Computed values

- Ag$_{3}$C$_{5}$CaN$_{5}$ (space group Pm): DFT-r2SCAN magnetic moment 0.00 μB per atom
- Sc2Cr3O12 (space group R-3): DFT-r2SCAN magnetic moment 0.00 μB per atom
- AuBaSn$_{3}$ (space group P4/nmm): DFT-r2SCAN magnetic moment 0.00 μB per atom
- NaVO3 (space group R3c): DFT (LDA) magnetic moment 0.00 μB per atom